DFT results

formula	symmetry	method	DOS at the Fermi level (SOC included) [per eV per atom]
Mg2Bi	I4/mmm	r2SCAN meta-GGA	0.24
intermetallic MnNiRhSn	I-4m2	r2SCAN meta-GGA	0.37